* (001) ErCo2B2 surface [No. 139], NM calculation: r²SCAN surface formation energy 2.11 J/m^2
* (001) Ta3W2SiB2 surface [No. 108], same orientation, cut at a different position: r²SCAN surface formation energy 3.22 J/m^2
* (001) Co3Ni surface [No. 51]: r²SCAN surface formation energy 2.38 J/m^2
* Zr3Te [I-4], (121) surface: r²SCAN surface formation energy 1.36 J/m^2
* (011) MgZr3N surface [No. 63]: r²SCAN surface formation energy 1.69 J/m^2
* (100) Ca3MgHf3ZrO12 surface [No. 1]: r²SCAN surface formation energy 1.42 J/m^2
* Na3CuTa4O12 [P42/nmc], (100) surface: r²SCAN surface formation energy 1.12 J/m^2
* (310) silica surface [No. 224]: r²SCAN surface formation energy 0.94 J/m^2 [experiment: SiO2 (amorphous): mean surface energy = 0.26 J/m² (296 K, total surface energy, anhydrous, heat of solution)]
* (10-10) Zr3W2GaC4 surface [No. 194]: r²SCAN surface formation energy 2.17 J/m^2
* (110) CdIn2GeN4 surface [No. 31]: r²SCAN surface formation energy 1.40 J/m^2
* Zr6Al2O [Fm-3m], (110) surface: r²SCAN surface formation energy 1.89 J/m^2
* (001) Ir4Be3Si surface [No. 139], same orientation, cut at a different position: r²SCAN surface formation energy 2.74 J/m^2
* Ti2GaN [P63/mmc], (10-10) surface: r²SCAN surface formation energy 1.76 J/m^2
* (110) ZnGa2GeP4 surface [No. 111]: r²SCAN surface formation energy 0.89 J/m^2
* (11-20) Y3CoNi2Al3 surface [No. 189], NM calculation: r²SCAN surface formation energy 1.47 J/m^2
* (331) LuRu2Ga surface [No. 225]: r²SCAN surface formation energy 1.61 J/m^2
* (10-11) Y3Ni2IrAl3 surface [No. 189], NM calculation: r²SCAN surface formation energy 1.53 J/m^2
* Ti6IrGa [Pm-3], (110) surface: GGA-PBEsol surface formation energy 2.21 J/m^2
* (110) β-MgPd3 surface [No. 221]: r²SCAN surface formation energy 1.57 J/m^2
* HoNi4Al [Cmmm], (201) surface, no spin: r²SCAN surface formation energy 2.04 J/m^2
* (121) BeGa2SnP4 surface [No. 82]: r²SCAN surface formation energy 1.02 J/m^2
* (11-23) Ta3CoB5 surface [No. 155], NM calculation: r²SCAN surface formation energy 2.76 J/m^2
* (12-2) NbW9 surface [No. 2]: r²SCAN surface formation energy 3.44 J/m^2
* (013) NbV2W7 surface [No. 10]: r²SCAN surface formation energy 3.41 J/m^2
* (001) Lu2Hf4Ga3C3 surface [No. 63]: r²SCAN surface formation energy 2.01 J/m^2
* (20-21) Zn2Mn3Cr4SbS8 surface [No. 157]: r²SCAN surface formation energy 0.63 J/m^2
* Ta3P [I-4], (110) surface: r²SCAN surface formation energy 2.27 J/m^2
* Ta2N3F [P-1], (01-1) surface: r²SCAN surface formation energy 1.10 J/m^2
* (212) LaErIr2 surface [No. 123]: GGA-PBEsol surface formation energy 1.37 J/m^2
* (116) Hf2SiB surface [No. 109]: r²SCAN surface formation energy 2.40 J/m^2
* Ta4Ni4B3 [P-6m2], (20-21) surface, no spin: r²SCAN surface formation energy 2.34 J/m^2
* Ta3Re3Co2B [P-62m], (10-10) surface: r²SCAN surface formation energy 3.02 J/m^2